K2TaNbO6 in Fm-3m, neutral Ta vacancy (V_Ta), 40-site supercell, all Δμ = 0 relative to the elemental phases; DFT-PBEsol; formation energy 17.90 eV
In3Al2P3As2 in Cm, neutral O interstitial (O_i), 30-site supercell, all Δμ = 0 relative to the elemental phases; SevenNet-0+D3(BJ) (machine-learned potential); formation energy -1.32 eV